Computed values

Task: estimate the an optimally tuned hybrid (PBE-based) result for Hf2GeSiO8 (space group I-4m2).
Answer: tuned share of exact exchange at short range 28.5 % and spread of the Wannier function that it's tuned on 0.95 Å²